{"formula": "I41md TaAs(103) on R-3 ZnTiO3(10-14)", "xc": "r²SCAN+rVV10", "shortest film–substrate distance [angstrom]": 2.02, "interfacial dipole energy [eV]": 0.471}